cubic boron nitride (BN) (space group F-43m) | PBEsol+D3 | theoretical max. energy gap near E_F 4.367 eV | theoretical HOMO-LUMO energy gap ΔE_HL 4.367 eV [experimental value: band gap 6.1 eV (zinc blende, indirect)]
trigonal Cs4SeSO6 (space group P3m1) | GGA-PBEsol (remark: doubtful) | hole effective mass (harmonic mean over directions) 3.302 m_e
rhombohedral Os2KCsF12 (space group R-3m) | GGA-PBEsol | volume per atom 17.0 A^3/atom
orthorhombic CdCeCsSe3 (space group Cmcm), Ba at the Cs position, 1 in every 6 substituted | GGA-PBEsol (remark: doubtful: the moment doesn't fit the electron count, so bands are partly filled on this k-mesh) | cell spin magnetic moment 6.75 μ_B | largest on-site spin moment 1.042 μ_B
Au4InSnSb2 (space group I4/mmm) | MACE-MPA-0 (machine-learned potential) | formation energy per atom -0.11 eV per atom
hexagonal Rh6YSi4 (space group P-6m2), Pt at the Rh position (4-fold site), 1 in every 18 substituted | r²SCAN | a-axis length 6.979 Å | unit-cell edge length c 3.768 Å | mean dopant–neighbour distance over the 4 closest atoms 2.492 Å | volume change per atom 0.359 %
hexagonal GaMg (11-20) (space group P-6m2), 7.9 Å thick | r²SCAN | work function φ 3.12 eV
monoclinic SnGeS2Se2 (space group Cm) | rev-vdW-DF2 | formation energy per atom -0.29 eV per atom
monoclinic ordered WS1.5Se0.5 (space group P21/m), two-dimensional structure, layer number N = 1 | HSE06@PBE (remark: doubtful) | ionisation energy 5.92 eV
wolframite-type MgWO4 (space group P2/c), Y substituting for W, 1 in 8 | r²SCAN | cell spin magnetic moment 3 μ_B | largest on-site spin moment 0.761 μ_B
trigonal AlGa2PAs2 (space group P3m1) | GGA-PBEsol | theoretical max. energy gap near E_F 1.036 eV | theoretical HOMO-LUMO energy gap ΔE_HL 1.036 eV
A15 triniobium aluminide (space group Pm-3n), Zn at the Nb position, 1 in every 24 substituted | r²SCAN | energy of substitution -0.05 eV
hexagonal In3Pt2La3 (10-10) (space group P-62m), 20.2 Å thick | r²SCAN | surface energy γ 1.14 J/m^2
MoRh2Al (space group P4/mmm), neutral O interstitial, 32-atom cell | HSE | DOS within ~0.4 eV of E_F 0.272 states/eV per atom
Mn2Co3Ga (space group P-3m1), neutral Co-on-Ga antisite, 36-atom cell, from the pure elements | PET-OMat-S (machine-learned potential) | ΔE_f 1.21 eV
monoclinic Zn2Cd3S3Te2 (space group Cm) | r2SCAN+D3(BJ)-ATM+SOC | theoretical band gap 0.96 eV
tetragonal InPt2Sc2 (100) (space group P4/mbm), 11.3 Å thick | HSE (remark: doubtful) | DOS within ~0.2 eV of E_F 0.344 states/eV per atom
monoclinic Pt3SeS5 (space group Cm), two-dimensional structure, 2 monolayers | r2SCAN+D3(BJ) (remark: doubtful) | electron affinity 4.51 eV
tetragonal TiBaN2 (space group P4/nmm) | HISS | theoretical max. energy gap near E_F 2.322 eV | theoretical HOMO-LUMO energy gap ΔE_HL 2.322 eV
BiSbSeTe2 (space group R-3m) | r2SCAN+D3(BJ) | effective mass of electrons 0.10 m_e
orthorhombic ordered ZrS1.5Se0.5 (space group Pmn21) | r2SCAN+D3(BJ) | effective mass of electrons 0.73 m_e
bct elemental tin (101) (space group I4/mmm), 15.4 Å thick | WC | work function φ 4.05 eV [experimental value: Sn (β (white tin), I41/amd): work function 4.3 eV (photoelectric)]
cubic Ir7Y4Ge6 (space group Im-3m), neutral Ge-on-Ir antisite defect (4-fold site), 34-atom host supercell, chemical potentials taken from the elemental phases | SCAN+rVV10 (remark: doubtful: it includes the strain energy of another functional's geometry) | ΔE_f 0.76 eV
hexagonal In3Ni3Mg2 (space group P63/mcm), neutral Mg self-interstitial, 32-atom host supercell, chemical potentials taken from the elemental phases | MACE-MPA-0 (machine-learned potential) | ΔE_f -0.03 eV
tetragonal CuPdHf (110) (space group P4/mmm), 4.7 Å thick | GGA-PBEsol | theoretical band gap 0.00 eV
SrO3 (space group Aea2) | HSE | theoretical smallest direct gap 4.537 eV | hole effective mass (harmonic mean over directions) 2.113 m_e
orthorhombic ScSe5 (space group Cmcm), two-dimensional structure, 2 monolayers | r2SCAN+rVV10+SOC (remark: doubtful) | DOS within ~0.2 eV of E_F 0.301 states/eV per atom
Mo2SnS6 (space group P3m1) | HISS | theoretical max. energy gap near E_F 0.651 eV | theoretical HOMO-LUMO energy gap ΔE_HL 0.651 eV
cubic CoV3 (space group Pm-3n), Cu at the Co position, 1 in every 8 substituted | BEEF-vdW | DOS within ~0.4 eV of E_F 1.188 states/eV per atom
orthorhombic SnCdTlKTe4 (010) (space group I222), 16.8 Å thick | HSE | theoretical smallest direct gap 2.005 eV
tetragonal Ti3NbHfC5 (110) (space group I4mm), 8.8 Å thick | HSE (remark: doubtful: it includes the strain energy of another functional's geometry) | surface energy γ 1.67 J/m^2
orthorhombic Co3Mn2Ta (010) (space group Cmmm), 6.2 Å thick | GGA-PBEsol | DOS within ~0.2 eV of E_F 0.893 states/eV per atom | degree of spin polarisation around E_F 3.51 % | largest on-site spin moment 3.433 μ_B